DFT results

Task: estimate the BLYP result for CuCoCa2N2 [Pmmm, orthorhombic].
Answer: magnetization M 0.00 Bohr magnetons per atom

Q: What does HSE06 give for Al4Ni4Ru3FeMn4 [P-43m, cubic] (on the lattice of Mn4FeRu3Ni4Ga4)?
A: The magnetization M is 1.39 Bohr magnetons per atom.

Q: What does r2SCAN give for EuCsTe2 [P6_3/mmc, hexagonal] (+2.4% uniaxial strain along [0001], other dimensions held)?
A: The magnetization M is 1.51 Bohr magnetons per atom.

Task: estimate the PBEsol+U+SOC result for Cu2UAs2 [P-3m1, trigonal].
Answer: magnetization M 0.35 Bohr magnetons per atom

Q: What does rMS-RPBEl give for Co2Pt3Mo3 [Pmm2, orthorhombic] (+3% shear strain between [001] and [100])?
A: The magnetization M is 0.41 Bohr magnetons per atom.

Task: estimate the LAK result for CrTi2N3 [I4/mmm, tetragonal] (-0.75% biaxial strain in the (001) plane).
Answer: magnetization M 0.34 Bohr magnetons per atom

Q: What does LDA give for CaReF6 [R-3] (-2.4% uniaxial strain along [0001], other dimensions held)?
A: The magnetization M is 0.38 Bohr magnetons per atom.

Task: estimate the PBEsol result for Co2FeNb2 [Immm, orthorhombic].
Answer: magnetization M 0.37 Bohr magnetons per atom